With LDA, we obtain for V2MoGe2 (space group P4/mbm, No. 127) (-1% (110) biaxial strain) a theoretical energy band gap of 0.00 eV.
With BEEF-vdW, we obtain for MgLa2 (space group I4/mmm) (at 1.5 GPa) a D(E) averaged from about 0.2 eV below to about 0.2 eV above E_F of 1.299 states/eV per atom and a Fermi velocity averaged over the Fermi surface of 3.117 10⁵ m/s.
With AM05, we obtain for In5GaP3Sb3 (space group P3m1, No. 156) an atomic volume of 29.1 Å³ per atom.
Calculations on K2MnBr4 (space group I4/mmm, No. 139) (fixed Rb2MnBr4 cell) with r2SCAN+rVV10 yield a total magnetic moment per atom of 0.71 μ_B/atom.
In experiments on TlBr (Pm-3m), the electron mass is 0.5 m_e (cubic, polaron). With r2SCAN, we obtain for CsCl-type TlBr an electron effective mass of 0.22 m_e.
Calculations on TaSi5Ge6 (space group C222, No. 21) with PET-OMat-S (machine-learned potential) yield a lowest optical-branch frequency at the BZ center (negative for an imaginary mode) of 66.28 1/cm.
Calculations on CoZn6Pd (space group P4/mmm, No. 123) (at 15 GPa) with LDA yield a theoretical energy band gap of 0.00 eV.
Calculations on Cr3C2 (space group Cmcm, No. 63) (under uniaxial strain of +2.4% in the [010] direction) with r2SCAN yield a D(E) averaged from about 0.2 eV below to about 0.2 eV above E_F of 0.662 states/eV per atom, a ΔE vs. the undeformed cell of 6.331 meV atom⁻¹ and a σ_uniaxial (tensile > 0) of 9.675 GPa.